Simulation summary

| Formula | Space group | Case | Functional | Remark | Result |
|---|---|---|---|---|---|
| edgarite (Nb3FeS6) | P6322 | In substituting for Fe, 1 in 4 | v2-sregTM | doubtful: the result may owe much to the strain of another method's geometry | density of states within about 0.4 eV of the Fermi level 0.310 states/eV per atom; spin polarisation near the Fermi level 20.32 %; net spin moment of the cell 2.634 μB; largest spin moment on one atom 1.022 μB |
| MnCr$_{2}$WO$_{8}$ | Cmmm | neutral V$_\text{O}$ defect (next to 1 Cr, 1 Mn and 1 W), 24-atom supercell | GGA-PBEsol | not the ground state | density of states within about 0.4 eV of the Fermi level 0.387 states/eV per atom; spin polarisation near the Fermi level 19.58 %; net spin moment of the cell 17.65 μB; largest spin moment on one atom 3.181 μB |
| CrPd2Au | P4/mmm | Mo substituting for Cr, 1 in 8 | r2SCAN meta-GGA | - | density of states within about 0.4 eV of the Fermi level 0.742 states/eV per atom; spin polarisation near the Fermi level 65.44 %; net spin moment of the cell 26.87 μB; largest spin moment on one atom 3.740 μB |
| YIr2Si2 | P4/nmm | - | GGA-PBEsol | - | density of states within about 0.4 eV of the Fermi level 0.473 states/eV per atom |
| V$_{6}$Ge$_{2}$P | P31m | neutral v$_\text{V}$ defect (14-fold site), 27-atom supercell | GGA-PBEsol | - | density of states within about 0.4 eV of the Fermi level 0.803 states/eV per atom |
| ordered PtSSe$_{0.5}$Te$_{0.5}$ | Cm | neutral V$_\text{S}$ defect (site 2 of 4), 36-atom supercell | r2SCAN meta-GGA | - | density of states within about 0.4 eV of the Fermi level 0.243 states/eV per atom |
| Zr$_{6}$N$_{5}$ | C2/m | - | vdW-DF-C09 | - | density of states within about 0.4 eV of the Fermi level 0.365 states/eV per atom |
| V$_{3}$Mo$_{5}$N$_{8}$ | P-6m2 | Ti$_\text{V}$ defect (site 1 of 2), dopant: Ti, 16.7% | r2SCAN meta-GGA | doubtful: the cells may be in different spin or electronic states, so their differences needn't come from the stated change | density of states within about 0.4 eV of the Fermi level 0.415 states/eV per atom |